First-principles data

MACE-MPA-0 (machine-learned potential) predicts that Al7Ge2Si7 (P3m1) has a frequency of the lowest Γ-point optical mode (negative values denote imaginary frequencies) of 23.26 1/cm.

DFT-PBEsol gives Mg4As2S (P-6m2) a frequency of the lowest Γ-point optical mode (negative values denote imaginary frequencies) of 28.17 1/cm.